DFT results

Within RPBE//rev-vdW-DF2, HN(CH<sub>3</sub>)<sub>2</sub>* dissociation to N(CH<sub>3</sub>)<sub>2</sub>* + H* at the (321) surface of molybdenum (remark: not checked against measurements) is found to have a surface reaction energy ΔE, each adsorbate in its own cell of -1.09 eV. Within optB88-vdW//r2SCAN+rVV10, the reaction Hf(MeCp)2Me(OMe) → Hf(MeCp)2(OMe)* + Me* (Hf(MeCp)2Me(OMe) = methoxo(methyl)bis(methylcyclopentadienyl)hafnium) at a full inhibitor layer of butanethiol (bound by BuSH → C4H9S* + ½ H2; 5.7 per nm²), less one molecule per cell, on clean Ru(0001) (1.57 nm² supercell) (remark: not checked against measurements; a product has no bond to the surface, and might desorb) is found to have an adsorbed-product state energy with respect to the isolated reactants of 0.24 eV. The reaction PH2(tBu) → C4H10P* + H* (by P-H scission, with the H going to the surface's O, opening one of the surface's Si-O bonds; PH2(tBu) = (tert-butyl)phosphine) on amorphous SiO<sub>2</sub> film surface with an areal OH density of 4.1/nm² (1.45 nm² supercell) was studied in optB88-vdW//r2SCAN+rVV10 (remark: not checked against measurements; one patch of a glass that a learned potential made; the slab has a lower form), where its adsorbed-product state energy with respect to the isolated reactants equals 0.35 eV. Within r2SCAN+rVV10, the reaction HfI4 → HfI3* + I* at a full inhibitor layer of butanal (bound by butanal → C4H7O* + ½ H2; 4.0 per nm²) on clean W(110) (1.48 nm² supercell) (remark: not checked against measurements; the inhibitors move aside, over an unknown barrier) is found to have an adsorbed-product state energy with respect to the isolated reactants of 0.05 eV. the reaction Ti(NH)Br3* → Ti(NH)Br2* + Br* on N/Ti-terminated TiN(100) was studied in rev-vdW-DF2 (remark: this method puts whole depositions too far uphill), where its surface reaction energy ΔE, each adsorbate in its own cell equals 0.48 eV.